Computed values

## Al₂O₈PbSi₂ (P3̄)
PBEsol results
elastic constant C33: 136.0 GPa
elastic constant C44: 31.73 GPa
Poisson's ratio (Hill average): 0.324
longitudinal speed of sound in a polycrystal: 6.088 km/s
transverse speed of sound in a polycrystal: 3.109 km/s
elastic Debye temperature: 431.8 K

## RuSi₃Sr (I4mm)
PBEsol results
elastic constant C33: 180.9 GPa
elastic constant C44: 53.89 GPa
Drude plasma energy (mean over directions): 4.337 eV
Drude plasma energy (in the basal plane): 4.553 eV
Drude plasma energy (along c): 3.870 eV
resistivity times mean free path, ρλ (mean over directions): 15.15 10⁻¹⁶ Ω m²

## GeSbScSe (P3m1)
rVV10 results
elastic constant C33: 29.93 GPa
elastic constant C44: 1.19 GPa
Poisson's ratio (Hill average): 0.395

## Cu₆MoNb (P4/mmm)
HSE06 results
elastic constant C33: 196.5 GPa
elastic constant C44: 112.7 GPa
Poisson's ratio (Hill average): 0.359
longitudinal speed of sound in a polycrystal: 5.188 km/s
transverse speed of sound in a polycrystal: 2.435 km/s
elastic Debye temperature: 347.1 K

## ordered Mg₀.₅Zn₀.₅O (I4₁/amd)
PBEsol results
elastic constant C33: 262.4 GPa
elastic constant C44: 111.3 GPa
Poisson's ratio (Hill average): 0.270
longitudinal speed of sound in a polycrystal: 7.523 km/s
transverse speed of sound in a polycrystal: 4.220 km/s
elastic Debye temperature: 659.1 K

## ordered In₀.₂Ga₀.₈P₀.₄Sb₀.₆ (I4̄m2)
r2SCAN results
elastic constant C33: 96.74 GPa
elastic constant C44: 43.00 GPa
Poisson's ratio (Hill average): 0.253
Vickers hardness (empirical estimate): 5.482 GPa
longitudinal speed of sound in a polycrystal: 4.609 km/s
transverse speed of sound in a polycrystal: 2.651 km/s

## As₂CaK₂Mg (P4̄m2)
PBEsol results
elastic constant C33: 43.18 GPa
elastic constant C44: 10.54 GPa
Poisson's ratio (Hill average): 0.258
longitudinal speed of sound in a polycrystal: 4.128 km/s
transverse speed of sound in a polycrystal: 2.358 km/s
elastic Debye temperature: 253.2 K

## CaClCsS (R3m)
LDA results
elastic constant C33: 74.00 GPa
elastic constant C44: 19.29 GPa
Poisson's ratio (Hill average): 0.305
longitudinal speed of sound in a polycrystal: 4.103 km/s
transverse speed of sound in a polycrystal: 2.172 km/s
elastic Debye temperature: 238.1 K

## BrCsI₂ (R3̄m)
PBEsol results
elastic constant C33: 31.41 GPa
elastic constant C44: 1.97 GPa
Poisson's ratio (Hill average): 0.304
longitudinal speed of sound in a polycrystal: 1.757 km/s
transverse speed of sound in a polycrystal: 0.932 km/s
elastic Debye temperature: 88.46 K

## Ni₃PtS₆ (R3)
PBEsol results
elastic constant C33: 163.7 GPa
elastic constant C44: 47.34 GPa
Poisson's ratio (Hill average): 0.349
longitudinal speed of sound in a polycrystal: 5.666 km/s
transverse speed of sound in a polycrystal: 2.729 km/s
elastic Debye temperature: 370.2 K

## InGa3PSb3 (R3m)
PBEsol results
elastic constant C33: 105.5 GPa
elastic constant C44: 27.20 GPa
Poisson's ratio (Hill average): 0.268
Vickers hardness (empirical estimate): 4.512 GPa
longitudinal speed of sound in a polycrystal: 4.176 km/s
transverse speed of sound in a polycrystal: 2.351 km/s

## Al₂In₂LaY (P3̄m1)
r2SCAN results
elastic constant C33: 70.13 GPa
elastic constant C44: 61.53 GPa
Drude plasma energy (mean over directions): 4.039 eV
Drude plasma energy (in the basal plane): 3.681 eV
Drude plasma energy (along c): 4.673 eV
resistivity times mean free path, ρλ (mean over directions): 17.98 10⁻¹⁶ Ω m²

## Ti8Si5C (I-4)
PBEsol results
elastic constant C33: 262.9 GPa
elastic constant C44: 52.14 GPa
Poisson's ratio (Hill average): 0.275
longitudinal speed of sound in a polycrystal: 7.528 km/s
transverse speed of sound in a polycrystal: 4.197 km/s
elastic Debye temperature: 572.1 K

## Co₄GaMoRh₂ (P4/mmm)
PBEsol results
elastic constant C33: 388.8 GPa
elastic constant C44: 187.3 GPa
highest zone-centre vibration of the computed cell: 259.7 cm⁻¹
energy of mixing from MoRh6Ga and MoCo6Ga in the P4/mmm structure: 29.30 meV/atom
Poisson's ratio (Hill average): 0.282
longitudinal speed of sound in a polycrystal: 6.418 km/s

## ordered ReS₀.₇₅Se₁.₂₅ (P3m1)
rVV10 results
elastic constant C33: 62.50 GPa
elastic constant C44: 12.53 GPa
Poisson's ratio (Hill average): 0.298

## SrCaF2 (R-3m)
HSE06 results
elastic constant C33: 75.70 GPa
elastic constant C44: 23.69 GPa
Poisson's ratio (Hill average): 0.287
longitudinal speed of sound in a polycrystal: 4.948 km/s
transverse speed of sound in a polycrystal: 2.706 km/s
elastic Debye temperature: 314.4 K

## Ba3SrGa4Si4 (P-6m2)
PBEsol results
elastic constant C33: 85.06 GPa
elastic constant C44: 40.90 GPa
highest zone-centre vibration of the computed cell: 355.6 cm⁻¹
energy of mixing from SrGaSi and BaGaSi in the P-6m2 structure: 4.958 meV/atom
Poisson's ratio (Hill average): 0.195
longitudinal speed of sound in a polycrystal: 4.777 km/s

## hexagonal Na3P (P63/mmc)
PBEsol results
elastic constant C33: 63.65 GPa
elastic constant C44: 11.55 GPa
Poisson's ratio (Hill average): 0.251
longitudinal speed of sound in a polycrystal: 5.137 km/s
transverse speed of sound in a polycrystal: 2.963 km/s
elastic Debye temperature: 345.0 K

## Mg2Sc2Ni (I4/mmm)
PBEsol results
elastic constant C33: 68.42 GPa
elastic constant C44: 48.79 GPa
Poisson's ratio (Hill average): 0.259
longitudinal speed of sound in a polycrystal: 5.657 km/s
transverse speed of sound in a polycrystal: 3.226 km/s
elastic Debye temperature: 395.4 K

## Ge₂LaNi₂Ta (P3̄m1)
PBEsol results
elastic constant C33: 170.7 GPa
elastic constant C44: 66.88 GPa
Drude plasma energy (mean over directions): 3.300 eV
Drude plasma energy (in the basal plane): 3.652 eV
Drude plasma energy (along c): 2.446 eV
resistivity times mean free path, ρλ (mean over directions): 14.54 10⁻¹⁶ Ω m²

## MgPd₂Sc₃ (P4/mmm)
PBEsol results
elastic constant C33: 84.04 GPa
elastic constant C44: 45.21 GPa
Poisson's ratio (Hill average): 0.298
longitudinal speed of sound in a polycrystal: 4.900 km/s
transverse speed of sound in a polycrystal: 2.630 km/s
elastic Debye temperature: 327.8 K

## At₂Cs₂K₂O (I4/mmm)
SG4 results
elastic constant C33: 13.82 GPa
elastic constant C44: 1.56 GPa
Poisson's ratio (Hill average): 0.295

## BiLuO₈V₂ (I4̄)
PBEsol results
elastic constant C33: 205.2 GPa
elastic constant C44: 53.06 GPa
Poisson's ratio (Hill average): 0.332
longitudinal speed of sound in a polycrystal: 5.609 km/s
transverse speed of sound in a polycrystal: 2.811 km/s
elastic Debye temperature: 411.1 K

## Ag₂CaZn₂ (I4/mmm)
PBEsol results
elastic constant C33: 103.5 GPa
elastic constant C44: 26.98 GPa
Poisson's ratio (Hill average): 0.374
longitudinal speed of sound in a polycrystal: 3.741 km/s
transverse speed of sound in a polycrystal: 1.680 km/s
elastic Debye temperature: 209.8 K